[rev-vdW-DF2//r²SCAN+rVV10] amorphous Si3N4 surface with 4.3 NH2 nm⁻² and 4.3 NH nm⁻², reaction N-H* + Ru(EtCp)(dmpd) → N-Ru(dmpd)* + EtCpH (Ru(EtCp)(dmpd) = (2,4-dimethylpentadienyl)(ethylcyclopentadienyl)ruthenium) at a full inhibitor layer of butanal (bound by butanal → C4H8O*; 0.9 per nm²), A = 1.16 nm² per cell (remark: not checked against measurements; crowded by its periodic images; its edge-sharing tetrahedra may be unusually reactive; one patch of a glass that a learned potential made; the slab has a lower form): activation barrier (from the adsorbed state) = 2.10 eV
[RPBE//r²SCAN+rVV10] α-cristobalite SiO2(101) with 4.9 single silanols per nm², reaction Mg-O-H* + HfCl4 → Mg-O-HfCl3* + HCl (next cycle's ligand exchange; following O-H* + MgCp2 → O-Mg(C5H5)* + CpH and then O-Mg(C5H5)* + H2O → O-Mg(OH)* + CpH; the grafted Mg is bonded to two O and one OH of the surface), 1.63 nm² cell (remark: r2SCAN+rVV10 missed its lab check on barriers; other bonds change too; the reference surface relaxed to a lower form): activation barrier (from the adsorbed state) = 0.78 eV, transition-state energy (relative to the separated reactants) = 0.21 eV, reverse barrier (from the adsorbed products) = 0.30 eV, overall barrier (largest rise from any state to a later one, desorption included) = 0.78 eV
[rev-vdW-DF2//r²SCAN+rVV10] H-covered Ge(001)-2×1, with its top layer of Si, reaction H* + H* → H2(g) (recombinative desorption) with one atom from each of two neighbouring top atoms that aren't dimerised (SiH-H and SiH-H), A = 2.56 nm² per surface cell (remark: r2SCAN+rVV10 missed its lab check on barriers; a lower path may exist): activation barrier = 2.56 eV, reverse barrier (from the adsorbed products) = 2.40 eV
[rev-vdW-DF2//r²SCAN+rVV10] bare Si(001)-(2×1) surface, biaxial strain −1.5%, reaction SiH2Cl2(g) → SiHCl2* + H* (dissociative adsorption) at the two atoms of one dimer (bare Si and bare Si), A = 2.29 nm² per surface cell (remark: r2SCAN+rVV10 missed its lab check on barriers): activation barrier (from the adsorbed state) = 0.32 eV, transition-state energy (relative to the separated reactants) = -0.14 eV, reverse barrier = 2.01 eV, overall barrier (largest rise from any state to a later one) = 0.32 eV
[ωB97M-V//r²SCAN+rVV10] hydroxylated monoclinic ZrO2(-111), with 4.5 bridging OH per nm², reaction O-H* + Zr(NMe2)4 → O-Zr(NMe2)3* + HNMe2 (first ligand exchange), 1.33 nm² cell (remark: r2SCAN+rVV10 missed its lab check on barriers; a higher saddle may lie on the way; a lower path may exist): activation barrier (from the adsorbed state) = 0.53 eV, transition-state energy (relative to the separated reactants) = -2.79 eV, reverse barrier (from the adsorbed products) = 0.88 eV, overall barrier (largest rise from any state to a later one, desorption included) = 0.78 eV
[optB88-vdW//r²SCAN+rVV10] amorphous HfO2 with 6.7 OH/nm², reaction Ru(tmm)(CO)3 → Ru(tmm)(CO)2* + CO (Ru(tmm)(CO)3 = tricarbonyl(trimethylenemethane)ruthenium), A = 1.19 nm² per cell (remark: r2SCAN+rVV10 missed its lab check on barriers; one patch of a glass that a learned potential made): activation barrier (from the adsorbed state) = 1.52 eV, transition-state energy (relative to the separated reactants) = 0.57 eV
[ωB97M-V//r²SCAN+rVV10] otherwise H-covered 4H-SiC(11-20), reaction C2H2(g) → C2H2* (addition to dangling bonds; one C atom bonds to the bare site) at a bare Si atom, a neighbouring C bears H, 1.07 nm² cell (remark: r2SCAN+rVV10 missed its lab check on barriers; the saddle covers only part of the step; the saddle may be that of another motion): activation barrier (from the start of the path) = 0.11 eV, transition-state energy (relative to the separated reactants) = -0.09 eV
[RPBE//r²SCAN+rVV10] hydroxylated α-Al2O3(0001) with 15.3 bridging OH/nm², reaction O-H* + O-SiMe2(NMe2)* → (O)2SiMe2* + HNMe2 (later ligand exchange; following O-H* + SiMe2(NMe2)2 → O-SiMe2(NMe2)* + HNMe2; the grafted Si is bonded to one O of the surface), A = 1.37 nm² per surface cell (remark: r2SCAN+rVV10 missed its lab check on barriers): activation barrier = 1.06 eV, reverse barrier (from the adsorbed products) = 1.24 eV
[r²SCAN+rVV10] clean Mo(110), reaction Ru(EtCp)2 → Ru(EtCp)* + EtCp* (Ru(EtCp)2 = bis(ethylcyclopentadienyl)ruthenium), A = 1.12 nm² per cell (remark: this method missed its lab check on barriers; a higher saddle may lie on the way; crowded by its periodic images; the adsorbed molecule has a nearly broken bond): activation barrier (from the adsorbed state) = 0.92 eV
[rev-vdW-DF2//r²SCAN+rVV10] Cl-covered Ge(001)-2×1, reaction SiH4(g) + Cl* → SiH3* + HCl(g) (exchange with a surface group; the two bonds swap partners) at a surface Ge atom, 2.56 nm² cell (remark: not checked against measurements): activation barrier (from the adsorbed state) = 1.36 eV, transition-state energy (relative to the separated reactants) = 1.26 eV, reverse barrier (from the adsorbed products) = 1.19 eV, overall barrier (largest rise from any state to a later one, desorption included) = 1.36 eV